Simulation summary

Zr2WGe2(100) surface (space group P4/mbm, #127) (6.8 Å thin film) was studied in BLYP, where its E_vac − E_F equals 3.62 eV.